Computed values

When Pd2HfSe6 (space group No. 12) (+1% biaxial strain in the (010) plane) is calculated with DFT-HSE06, the calculated energy gap is 0.42 eV.

We ran DFT-HSE06 on Sn2AgPd2Au (space group No. 156) and found that its calculated energy gap is 0.00 eV.

We ran DFT-PBEsol on CdPb6S7 (space group No. 139) (-1% biaxial strain in the (001) plane) and found that its calculated energy gap is 0.43 eV.

When Ga6CoLa (space group No. 123) is calculated with vdW-DF-cx, the calculated energy gap is 0.00 eV.

When La2Ir4GaPb3 (space group P-4m2) is calculated with DFT-HSE06, the calculated energy gap is 0.00 eV.

We ran DFT-PBEsol on Ir2VTa (space group No. 123) (P4/mmm order with 100% unlike pairs) and found that its calculated energy gap is 0.00 eV.

We ran DFT-HSE06 on TiMg2O4 (space group No. 74) (on the lattice of Mg2SiO4) and found that its calculated energy gap is 5.35 eV.

When TiLi4S4 (space group No. 121) is calculated with DFT-HSE06, the calculated energy gap is 3.57 eV.

When Lu2S2Te (space group No. 71) is calculated with DFT-HSE06, the calculated energy gap is 2.53 eV.

When SrSbAsO6 (space group No. 149) (+3% shear strain between [1-100] and [0001]) is calculated with DFT-HSE06, the calculated energy gap is 5.02 eV.

We ran DFT-PBEsol on Mg2HgZnSeTe3 (space group Pmm2) and found that its calculated energy gap is 0.89 eV.

When Sc4BSb2 (space group I4/mmm) (-3% biaxial strain in the (100) plane) is calculated with DFT-HSE06, the calculated energy gap is 0.00 eV.